First-principles data

hydroxylated (111)-oriented slab of bixbyite In2O3 with 3.4 bridged OH groups per nm², surface In atom (bonded to 5 O; 1.5 Å below the adsorbate-free surface's top heavy atom) beside the adsorbed product of the step O-H* + MgCp2 → O-Mg(C5H5)* + CpH, coverage 0.56 per nm² by HSE06 ΔSCF on r²SCAN+rVV10 geometries (remark: its lab check passed, but had no case like this; the product may have lower forms) -> core-level In 3d5/2 binding-energy shift (relative to the substrate's own line) 0.56 eV